| formula | case | functional | result |
|---|---|---|---|
| the first transition state in the aqueous cleavage of the Ti-O bond of TiF3-OSi(OH)3 (a cluster model of a silicate of Ti) by HF | 3 further explicit waters, etchant at 1 mol/L, a path on which the metal first binds the new group; at this point: Ti-F forms and H transfer | B3LYP-D4/C-PCM | Ti–O distance to the leaving group 1.812 angstrom; imaginary frequency (absolute value) 82 cm^-1; forming Ti–F bond distance 2.946 angstrom; attack angle relative to the bond to the leaving group 73 degrees |
| first TS of HF2⁻ cleaving the Ti–O bond of Ti(OH)3–OTi(OH)3, a TiO2 cluster, with NH4⁺ present, in aqueous solution | 3 further explicit waters, etchant at 1 mol/L, its parts already together, a path on which the metal first binds the new group; at this point: Ti-F forms and H transfer | B3LYP-D4/C-PCM | Ti–O distance to the leaving group 1.758 angstrom; imaginary frequency (absolute value) 80 cm^-1; forming Ti–F bond distance 2.557 angstrom; attack angle relative to the bond to the leaving group 75 degrees |
| the second intermediate in the aqueous cleavage of the Ti-O bond of Ti(OSiH3)2(OH)-OSiH3 (a cluster model of a silicate of Ti) by HF2⁻ | 3 further explicit waters, etchant at 1 mol/L, a path on which the metal first binds the new group; at this point: with the bond whole and a new group other than water on the metal | B3LYP-D4/C-PCM | Ti–O distance to the leaving group 1.850 angstrom |
| fourth transition state in the aqueous cleavage of the Ti-O bond of Ti(OSiH3)2(OH)-OSiH3 (a cluster model of a silicate of Ti) by H2O2 (keeping its O-O bond) | 3 further explicit waters, etchant at 1 mol/L, a path on which the metal first binds the new group; at this point: H transfer | B3LYP-D4/C-PCM | Ti–O distance to the leaving group 1.856 angstrom; imaginary frequency (absolute value) 526 cm^-1 |
| first transition state in the aqueous cleavage of the Ti-O bond of Ti(OH)3-OSi(OH)3 (a cluster model of a silicate of Ti) by H2O2 (keeping its O-O bond) | 3 further explicit waters, etchant at 1 mol/L, a path on which the metal first binds the new group; at this point: Ti-O forms | B3LYP-D4/C-PCM | Ti–O distance to the leaving group 1.813 angstrom; imaginary frequency (absolute value) 57 cm^-1 |
| first transition state in the aqueous cleavage of the Ti-O bond of TiF3-OSi(OH)3 (a cluster model of a silicate of Ti) by F⁻ | 3 further explicit waters, etchant at 1 mol/L, a path on which the metal first binds the new group; at this point: Ti-F forms and 2 H transfers | B3LYP-D4/C-PCM | Ti–O distance to the leaving group 1.980 angstrom; imaginary frequency (absolute value) 143 cm^-1; forming Ti–F bond distance 2.230 angstrom; attack angle relative to the bond to the leaving group 86 degrees |
| transition state in the aqueous cleavage of the Ti-O bond of Ti(OSiH3)2(OH)-OSiH3 (a cluster model of a silicate of Ti) by OH⁻ | 3 further explicit waters, etchant at 1 mol/L, hydrolysis; at this point: Ti-O breaks | B3LYP-D4/C-PCM | Ti–O distance to the leaving group 2.872 angstrom; imaginary frequency (absolute value) 56 cm^-1 |
| second intermediate in the aqueous cleavage of the Ti-O bond of Ti(OH)F2-OTi(OH)3 (a cluster model of TiO2) by HF with H3O⁺ | 3 further explicit waters, etchant at 1 mol/L, its parts already together, a path on which the metal first binds the new group; at this point: with the bond whole and a new group other than water on the metal | B3LYP-D4/C-PCM | Ti–O distance to the leaving group 2.053 angstrom |